Calculations on NiSi(001)/GeAsSe(001) with r2SCAN+rVV10 (remark: this method failed a lab check: work of separation) yield a work of separation of 0.88 J/m².
With HSE06 + spin-orbit coupling, we obtain for Al₀.₁₈₇₅Ga₀.₈₁₂₅As₀.₄₃₇₅P₀.₅₆₂₅/InGaP (43.75% In) on a (001) GaAs substrate an electron barrier from the first layer into the second of -0.015 eV, a hole barrier from the first layer into the second of 0.192 eV, a computed first layer's gap of 1.778 eV and a computed second layer's gap of 1.955 eV.
Calculations on SiSn (3.125% Sn)/SiGe (43.75% Ge) on a (110) Si₀.₅Ge₀.₅ substrate with HSE06 + spin-orbit coupling yield an electron barrier from the first layer into the second of 0.232 eV, a hole barrier from the first layer into the second of -0.189 eV, a computed first layer's gap of 0.963 eV and a computed second layer's gap of 1.005 eV.
Calculations on PtO₂(010)/cubic CdSe(110) with r2SCAN+rVV10 yield a work of separation of 1.17 J/m², a shortest distance across of 1.90 Å and an interface dipole of 2.80 eV.
With r2SCAN+rVV10, we obtain for MoP(10-10)/BAs(110) (remark: this method failed a lab check: work of separation) a work of separation of 1.99 J/m².
Calculations on Sb on Ga2AsP(110) with r2SCAN yield an interface energy of 0.62 J/m².
With r2SCAN, we obtain for Pd₃P/Ge(100) an interface energy of 0.42 J/m².
Calculations on RbHoSe₂(0001)/SrZn₂As₂(0001) with r2SCAN+rVV10 yield a work of separation of 0.27 J/m², a shortest distance across of 3.67 Å and an interface dipole of -1.77 eV.
With r2SCAN, we obtain for Au3Zn on AlN(0001) an interface energy of 1.51 J/m².
With r2SCAN+rVV10 with HSE06 band edges, we obtain for Sb(0001)/litharge-type PbO(001) an electron barrier of 1.36 eV.
Calculations on the RbDyS₂(0001)/rhombohedral Al₂O₃(0001) heterojunction with r2SCAN+rVV10 with HSE06 band edges (remark: 4f levels left out) yield a valence offset (film less substrate) of 2.58 eV and a conduction offset (film less substrate) of -2.48 eV.
With r2SCAN with hybrid band edges, we obtain for the interface between Al₀.₈Si₀.₂O₀.₉₇N₀.₄₂ and GaN (remark: a learned potential made the glass; this method failed a lab check: barrier for electrons) an electron barrier of 2.471 eV.